- MnP-type NiSi (Pnma): DFT-r2SCAN mismatch between the filled Ni d states and palladium's 0.73 eV
- β-Ni3Sb (Fm-3m): DFT-r2SCAN mismatch between the filled Ni d states and palladium's 0.67 eV
- ZrNi2Si2 (I4/mmm): DFT-r2SCAN mismatch between the filled Ni d states and palladium's 0.31 eV
- ScNi4B2 (scandium nickel boride) (Cmmm): DFT-r2SCAN mismatch between the filled Ni d states and palladium's 0.30 eV